When the H_i–H_i complex in alpha-Al2O3 (charge 0, atom: Al with 6 O at 1.90 to 1.96 Å, 2.0 Å from the defect) is calculated with HSE06 ΔSCF on r2SCAN geometries (remark: such values missed their lab check, which had only other elements), the Al 2p core-level binding energy shift from the defect-free crystal is 0.27 eV.
When the O_N–V_N complex in w-AlN (charge -2, atom: Al with 2 N at 2.09 to 2.11 Å, 3 Al at 2.53 to 2.54 Å and 1 O at 2.59 Å, 1.3 Å from the defect) is calculated with HSE06 ΔSCF on r2SCAN geometries (remark: such values missed their lab check, which had only other elements), the Al 2p core-level binding energy shift from the defect-free crystal is -2.52 eV.